Crystal; Space group; Case; Functional; Remark; Substitution energy [eV]
Tl4SiS4; Cc; Hg substituting for Tl (site 1 of 4), 1 in 16; DFT-r2SCAN; -; 1.4
mitrofanovite Pt3Te4; -; Cd at the Pt position (next to 3 Pt and 3 Te), 1 in every 12 substituted; optB88-vdW; doubtful: it includes the strain energy of another functional's geometry; 1.0
fluorite-type PtSn2; -; Sb at the Sn position, 1 in every 16 substituted; PET-OMAD-S (machine-learned potential); -; 0.3
In2GaP2As; I-4m2; Mg at the Ga position, 1 in every 5 substituted; DFT-HSE06; -; 0.5
YNiGe; Pnma; Ta at the Y position, 1 in every 8 substituted; PET-OMat-S (machine-learned potential); -; 1.6
Chevrel-phase Mo6BiSe8; -; S at the Se position (4-fold site), 1 in every 16 substituted; PET-MAD-S 1.6 (machine-learned potential); -; -0.3
InGaAl2O6; R-3; Ti at the In position, 1 in every 4 substituted; DFT-r2SCAN; doubtful: the run may have ended in a false, metastable or unconverged electronic or spin state; -3.0
MgCd4S3Se2; Cm; Li substituting for Cd (next to 4 Se), 1 in 12; DFT-HSE06; doubtful: it includes the strain energy of another functional's geometry; 0.5